{"compound": "high-temperature La₂WO₆", "system": "V_La center, site 2a at 0 0.04 0, in the growth that favours it most", "method": "r²SCAN with HSE06 band edges", "remark": "further charges may be stable", "formation energy with Fermi level at valence band top (charge -3) [eV]": 8.65}
{"compound": "SrGa₂O₄", "space_group": "No. 4", "system": "N_O center, site 2a at 0.43 0.17 0.26", "method": "r²SCAN with HSE06 band edges", "zero phonon line (hole capture at charge -1) [eV]": 2.70, "relaxation energy (hole capture at charge -1) [eV]": 0.98, "mean phonon energy (hole capture at charge -1) [meV]": 49, "lower bound on the Huang Rhys factor (hole capture at charge -1)": 19.9, "classical barrier to nonradiative capture (hole capture at charge -1) [eV]": 0.76, "emission peak if radiative (hole capture at charge -1) [eV]": 1.73}